DFT results

At the r2SCAN + SOC level, orthorhombic MnPtZn2 (space group No. 59) shows a Mn orbital moment for magnetization along [0 2 −1] of 0.022 Bohr magnetons, a Pt orbital moment for magnetization along [0 2 −1] of 0.029 Bohr magnetons, an orbital moment μL of Mn for spins parallel to the a axis of 0.023 Bohr magnetons and an orbital moment μL of Pt for spins parallel to the a axis of 0.022 Bohr magnetons.

According to HSE06, electrons in Y2Mo3O12 (space group Pba2) has a maximum power factor per unit relaxation time (PF/τ) at 900 K of 8.2 ×10¹⁰ W/(m K² s).